With DFT (r2SCAN), we obtain for monoclinic Ga5BP6 (Cm) an enthalpy of formation of -0.44 eV/atom.
With MACE-MPA-0 (machine-learned potential), we obtain for monoclinic RuNiGe2 (P21) a lowest Γ-point phonon frequency excluding acoustic modes (imaginary reported as negative) of 98.54 cm-1.